Crystal & Space group & Theory & Remark & Average electron effective mass [m0] \\
\hline
monoclinic CuAlTe₂ & No. 6 & PBEsol+D3(BJ) & doubtful & 0.47 \\